DFT results

Within DFT (r2SCAN), Ir32In15SiB32 (space group C2/m) is found to have a formation energy of -0.22 eV/atom.
Within PBE0, Li10Zn4O9 (space group P42/nmc) is found to have a formation energy of -1.80 eV/atom.
Within DFT (r2SCAN), Nd₅AsSe₅ (space group C2/m, no. 12) is found to have a formation energy of -2.13 eV/atom.
Within DFT (r2SCAN), CoNi₈Sn₂S₂ (space group I4̄m2, no. 119) is found to have a formation energy of -0.21 eV/atom.
ZnGaPS (space group R3m) was studied in DFT (r2SCAN), where its formation energy equals -0.73 eV/atom.
VTeS (space group C2/m, no. 12) was studied in r2SCAN+rVV10, where its formation energy equals -0.80 eV/atom.
Mg₂Ir₅BeB₂ (space group P4/mbm, no. 127) was studied in DFT (r2SCAN), where its formation energy equals -0.56 eV/atom.
Within r2SCANh, Bi₇Cd₁₆GaSb₈O₄₈ (space group R3, no. 146) is found to have a formation energy of -1.40 eV/atom.
Within DFT (r2SCAN), La₄Pd₈Au₁₆H (space group P4/mmm, no. 123) (spin polarisation off) is found to have a formation energy of -0.52 eV/atom.
ScFe₄P₂ (space group P4₂/mnm, no. 136) was studied in DFT (r2SCAN), where its formation energy equals -0.61 eV/atom.
Ca₃Ni₃Cu (space group Cmcm, no. 63) was studied in DFT (r2SCAN), where its formation energy equals -0.09 eV/atom.
Within DFT (r2SCAN), Ti₂GeO₆ (space group Ibam, no. 72) is found to have a formation energy of -2.71 eV/atom.
Sr₂BiFeS₅ (space group Pnma, no. 62) was studied in r2SCAN+rVV10, where its formation energy equals -1.38 eV/atom.
Within rev-vdW-DF2, 1T-titanium diselenide is found to have a formation energy of -1.15 eV/atom.
Within DFT (r2SCAN), Gd₂GeB₂O₈ (space group P2₁/c, no. 14) is found to have a formation energy of -2.87 eV/atom.
Within DFT-PBEsol, ZrNiGa (space group P6̄2m, no. 189) is found to have a formation energy of -0.70 eV/atom.
Within hybrid DFT (HSE06), Ba₂CuScO₄ (space group P4/mmm, no. 123) is found to have a formation energy of -2.65 eV/atom.
Hf₂NbGe₂ (space group P4/mbm, no. 127) was studied in r2SCAN+rVV10, where its formation energy equals -0.78 eV/atom.
Within r2SCAN+U+rVV10, rock salt manganese(II) sulfide is found to have a formation energy of -1.11 eV/atom. In the lab, it shows a formation enthalpy of -213.8 kJ/mol (alabandite, 298.15 K).
Sr₂HgIn₃ (space group Cm, no. 8) was studied in DFT (r2SCAN), where its formation energy equals -0.60 eV/atom.
FeCoGa (space group P-3m1) was studied in DFT (r2SCAN), where its formation energy equals -0.14 eV/atom.
Within r2SCAN+U, Ca₃SnV₄(PO₄)₈ (space group Cm, no. 8) is found to have a formation energy of -2.65 eV/atom.
Within r2SCAN+rVV10, Hf₄RhCu (space group P4/mmm, no. 123) is found to have a formation energy of -0.39 eV/atom.
FeOCl-type zirconium nitride bromide was studied in r2SCAN+rVV10, where its formation energy equals -1.91 eV/atom.